{"formula": "IrRhCaGe2", "sg": "#119", "xc": "r2SCAN meta-GGA", "calculated band gap with spin-orbit coupling [eV]": 0.00}